ordered Ge$_{0.25}$Si$_{0.75}$ [P-4m2]
functional: PBEsol
elastic stiffness constant C$_{33}$: 145.9 GPa
elastic stiffness constant C$_{44}$: 71.58 GPa

MgHg$_{2}$S$_{3}$ [P3m1]
functional: r2SCAN
elastic stiffness constant C$_{33}$: 89.90 GPa
elastic stiffness constant C$_{44}$: 13.95 GPa
Poisson's ratio from the Hill-averaged bulk and shear moduli: 0.374
aggregate compressional wave velocity V$_{P}$: 3.713 km s⁻¹
polycrystalline transverse sound velocity: 1.667 km s⁻¹
Debye temperature from elastic constants: 191.2 K

ScGaO$_{3}$ [R3c], constrained to the InGaO$_{3}$ lattice
functional: PBEsol
elastic stiffness constant C$_{33}$: 222.0 GPa
elastic stiffness constant C$_{44}$: 62.48 GPa

SnSi3 [P-4m2]
functional: PBE
elastic stiffness constant C$_{33}$: 117.8 GPa
elastic stiffness constant C$_{44}$: 55.96 GPa

A-type yttrium oxide
functional: PBE
elastic stiffness constant C$_{33}$: 170.9 GPa
elastic stiffness constant C$_{44}$: 77.19 GPa

HgMg2SeTe2 [I-4m2], on the lattice of HgCd2SeTe2
functional: PBE
elastic stiffness constant C$_{33}$: 38.61 GPa
elastic stiffness constant C$_{44}$: 18.62 GPa
Poisson's ratio from the Hill-averaged bulk and shear moduli: 0.295
aggregate compressional wave velocity V$_{P}$: 3.192 km s⁻¹
polycrystalline transverse sound velocity: 1.721 km s⁻¹
Debye temperature from elastic constants: 176.2 K

chalcopyrite lithium thioindate
functional: r2SCAN+D3(BJ)
elastic stiffness constant C$_{33}$: 61.37 GPa
elastic stiffness constant C$_{44}$: 27.89 GPa
Poisson's ratio from the Hill-averaged bulk and shear moduli: 0.319
aggregate compressional wave velocity V$_{P}$: 4.384 km s⁻¹
polycrystalline transverse sound velocity: 2.262 km s⁻¹
Debye temperature from elastic constants: 267.5 K

SiC$_{3}$ [P-4m2]
functional: PBE
elastic stiffness constant C$_{33}$: 661.7 GPa
elastic stiffness constant C$_{44}$: 301.0 GPa
Poisson's ratio from the Hill-averaged bulk and shear moduli: 0.141
empirical Vickers hardness estimate: 39.27 GPa
aggregate compressional wave velocity V$_{P}$: 13.74 km s⁻¹
polycrystalline transverse sound velocity: 8.883 km s⁻¹